formula, space group, method, result
NiPd2, "Pnma, orthorhombic", r²SCAN, net magnetization 0.54 Bohr magnetons per atom
ZrOsB4, "Pbam, orthorhombic", r²SCAN, volumetric mass density 9.34 g/cm3; signed distance to the hull of all other phases (positive above) 80 meV atom⁻¹; E_coh 7.00 eV/atom; DOS at EF 0.21 per eV per atom
beryllium dihydride, "Pnma, orthorhombic", HSE, calculated E_gap 7.16 eV
Zn3VO5, C2, r2SCAN+U, volumetric mass density 5.80 g/cm3; signed distance to the hull of all other phases (positive above) 84 meV atom⁻¹